Simulation summary

We ran r2SCAN+rVV10//rev-vdW-DF2 on the reaction ScCp3* → Sc(cyclo[CCHCHCHCH])Cp2* + H* on Sc/Si-terminated ScSi(010) (axes c < a < b) (remark: the same calculation in rev-vdW-DF2 missed its lab check) and found that its transition-state energy relative to the gas-phase reactant is -1.52 eV.
When the point defect Ti_{Hf} in ferroelectric orthorhombic HfO₂ (charge -2, spin 1, about C1 symmetry, nucleus: Ti with 7 O at 2.15 to 2.40 Å, part of the defect and with the most spin) is calculated with HSE06 (remark: transition-metal guests' couplings missed their lab check; much of the isotropic part may be the PAW potential's error; the electron may be partly the host's own; the orbital term is left out, and may be large), the isotropic hyperfine parameter a for ⁴⁷Ti is 42.0 MHz.
We ran rev-vdW-DF2 on the reaction C2H2* → CHC* + H* on Al-terminated NiAl(100) and found that its breaking C-H bond distance at the TS is 1.76 Å, its magnitude of the imaginary vibrational wavenumber at the saddle point, slab kept rigid is 774 cm^-1, its transition-state net Bader charge of the adsorbate is -2.66 e and its ZPE(TS) − ZPE(reactant state) is -0.13 eV.
We ran LAK on r2SCAN geometries on P63mc 4H-SiC with 1.56% substitution of C by Tl (7.6×10²⁰ cm⁻³) (ordered neutral h-site dopants, 4 Si neighbors, undoped-host lattice (r2SCAN), site sym. 3m, w/o SOC) (remark: not checked against measurements; another form is close in energy, and other methods may prefer it) and found that its calculated VBM-referenced mean energy of the in-gap impurity band (IB) for majority spin is 1.42 eV, its calculated bottom of the majority-spin impurity band in the band gap, measured from the valence band maximum is 1.20 eV, its calculated top of the spin-up (majority) in-gap impurity band, referenced to the valence band top is 1.70 eV, its in-gap impurity band filling (majority spin) is 100 %, its Tl contribution to the majority-spin impurity band in the band gap is 31 % and its contribution of the atoms neighboring Tl to the majority-spin in-gap impurity band is 25 %.
We ran optB86b-vdW on r2SCAN geometries on hafnium diffusing by the vacancy mechanism in Nb-Al compound NbAl₃ (I4/mmm) (Al-substitutional, in a pair with V_Al, rich limits at Δμ_i = 0 or zero vacancy formation energy, whichever is reached first, without other compounds) (remark: the same calculation in r2SCAN missed its lab check; an upper bound; diffusion in real samples may be far faster) and found that its E_a for diffusion, equilibrium c_v, Nb-rich is 2.63 eV and its E_a for diffusion, equilibrium c_v, Al-rich is 3.19 eV.
When gaseous Pt(CO)2(py) (name: dicarbonyl(pyridine)platinum) is calculated with binary-encounter-Bethe (BEB) theory on G0W0 levels//ωB97X-D3(BJ) (remark: not checked against measurements), the peak total electron-impact ionisation cross-section is 27.2 Å² and the peak position of the electron-impact ionization cross section is 78 eV.
When a surface O atom (bonded to Ir, and to Al of the adsorbate; 0.9 Å above the adsorbate-free surface's top heavy atom) beside reacted AlH3(NMe3) (split into C3H11AlN (on Ir and O) and H (on Ir)) on Ir(111), with a quarter layer of O in fcc hollows (2×2) (coverage 0.98 per nm²) is calculated with RPBE ΔSCF on r2SCAN+rVV10 geometries (remark: its lab check passed, but had no case like this; other products may be lower), the O 1s BE (vs. E_F, one-point calibration to experiment) is 528.60 eV.
We ran TASK on Al_Si near the SiO₂/Al₀.₂₅Ga₀.₇₅N polar-face interfaces (amorphous SiO₂ on Al₀.₂₅Ga₀.₇₅N(0001) (metal polarity), interface 1, 2.4 Å into the SiO₂, O coordination 4) (remark: one site in one model; one charge is only metastable; involves a charge at which the stack's own anions bond to each other; the same calculation in HSE06 missed its lab check) and found that its defect transition level (+1/0) above E_V of Al₀.₂₅Ga₀.₇₅N is -0.93 eV.